First-principles data

compound & symmetry & case & functional & remark & result \\
\hline
Hf$_{3}$ZrTiN$_{5}$ & #44 & - & r2SCAN meta-GGA & - & density of states N(E) averaged over approximately E$_{F}$ ± 0.2 eV 0.337 states/eV per atom \\
BiAlO$_{3}$ & #25 & at p = 6 GPa & LAK & doubtful & density of states N(E) averaged over approximately E$_{F}$ ± 0.2 eV 0.138 states/eV per atom \\
Pt3NiTi2Si2 & Pm & - & DFT (PBEsol) & - & density of states N(E) averaged over approximately E$_{F}$ ± 0.2 eV 0.679 states/eV per atom \\
CaPd$_{2}$As$_{2}$ & #139 & - & r2SCAN meta-GGA & - & density of states N(E) averaged over approximately E$_{F}$ ± 0.2 eV 0.374 states/eV per atom \\
SnSi4C & P3m1 & +1.6% biaxial strain in the (0001) plane, other dimensions held & r2SCAN meta-GGA & - & density of states N(E) averaged over approximately E$_{F}$ ± 0.2 eV 0.141 states/eV per atom; E$_{strained}$ − E$_{unstrained}$ 5.032 meV per atom; average in-plane stress (tensile positive) 2.786 GPa \\
NbTa$_{2}$C$_{3}$ & #164 & - & rev-vdW-DF2 & - & density of states N(E) averaged over approximately E$_{F}$ ± 0.2 eV 0.329 states/eV per atom \\
Mn$_{3}$CuAu$_{2}$Sn$_{2}$ & #38 & +2% [100] uniaxial strain, lateral dimensions fixed & DFT (PBE) & - & density of states N(E) averaged over approximately E$_{F}$ ± 0.2 eV 0.779 states/eV per atom; spin polarisation in the vicinity of the Fermi level -45.71 %; highest spin moment of any atom 3.454 Bohr magnetons; E$_{strained}$ − E$_{unstrained}$ 2.668 meV per atom; σ (uniaxial, tension positive) 2.272 GPa \\
YReRu$_{2}$Si$_{2}$ & #65 & [100] axis strained uniaxially by +2% & DFT (PBE) & doubtful & density of states N(E) averaged over approximately E$_{F}$ ± 0.2 eV 0.816 states/eV per atom \\